InGaZnO4 in the amorphous phase, Ga atom (with a share of the trapped electrons; neighbours O at 1.85, 1.88 and 1.94 Å; nearest metal In at 2.69 Å; 3.0 Å from the defect) at interstitial H (charge -1; as a hydroxyl; nearest metals Ga at 2.4 Å, Zn at 2.7 Å, In at 2.7 Å, Ga at 2.9 Å and Ga at 3.0 Å) by r2SCAN (remark: not checked against measurements; a learned potential made the glass; metals trap two of the electrons, and in HSE06 such forms are almost never as stable as charge +1; includes a lasting rearrangement of the glass; without the cell's charged background, about 0.2 eV higher per unit of positive charge; with the core hole its sign may differ) => initial-state Ga 1s core-level binding energy shift relative to the Ga average in the defect-free film 0.01 eV, initial-state ΔBE(Ga 1s) vs. the same atom without the defect -0.04 eV